compound  symmetry  functional  result  measured
orthorhombic FeTa4W3  Pmmm  r²SCAN  mean Bader charge (Ta) 0.73 e; mean Bader charge (W) -0.75 e; mean Bader charge (Fe) -0.69 e  -
tetragonal ordered In0.5Al0.5N  I-42d  HSE06  calculated band gap 2.54 eV  In0.5Al0.5N (alloy, wurtzite, P63mc): optical gap = 2.56 eV (film, sputtered on sapphire, degenerate n-type 10^20-10^21 cm-3, Burstein-Moss shifted)
MgCu4Sn-type LaMgNi4  -  r²SCAN  colour CIELAB (L*) 79; colour CIELAB (a*) 3; colour CIELAB (b*) 8; colour CIELAB (C*) 8  -
tetragonal As3Cd2CsZn2  P4mm  r²SCAN+rVV10  electrons per atom (filled shells, Cs 5p) 6.0; band centre from the valence band top (filled shells, Cs 5p) -9.15 eV; electrons per atom (filled shells, Cd 4d) 10; band centre from the valence band top (filled shells, Cd 4d) -9.10 eV; electrons per atom (filled shells, Zn 3d) 10; band centre from the valence band top (filled shells, Zn 3d) -7.35 eV  -